At the r2SCAN+rVV10 level, RbTaS3 in Pna21 shows a magnetic moment of 0.00 μB per atom. According to DFT-r2SCAN, VOsBe in Pnma has a density of 11.57 g/cm³, a cohesive energy of 5.75 eV/atom and a states at Fermi level of 0.491 per eV per atom. According to r2SCAN+rVV10, Cd13Sb10 in P1 has a volume of 28.2 Å³ per atom. According to r2SCAN+U, KFeOF2 in Imma has a largest atomic moment of 3.78 μB, a magnetisation of 0.00 T and a lead of parallel spins over the best other order of -279 meV per magnetic atom. At the DFT-r2SCAN level, Ti2TcNi in Fm-3m shows a formation energy of -0.50 eV per atom. According to DFT-r2SCAN, NH4FeCl3 in Cm has a volume of 14.2 Å³ per atom. At the DFT-r2SCAN level, BaNiS2 in I212121 shows a theoretical least direct gap of 0.62 eV. According to r2SCAN+U+rVV10, Mn2TiBr6 in P-31m has a density of 4.36 g/cm³ and an energy above competing phases of -1 meV/atom. According to r2SCAN+rVV10, ZnBe3ReN5 in P21 has a density of 5.98 g/cm³ and a cohesive energy of 5.18 eV/atom. According to DFT-r2SCAN, La3Pt4Ge4 in Immm has a magnetic moment of 0.00 μB per atom. According to DFT-r2SCAN, Al2CrTe4 in I4/m has a density of 4.57 g/cm³, an energy above competing phases of 63 meV/atom and a cohesive energy of 3.28 eV/atom. At the DFT-PBE level, WSe2 in P3m1 shows a magnetic moment of 0.00 μB per atom.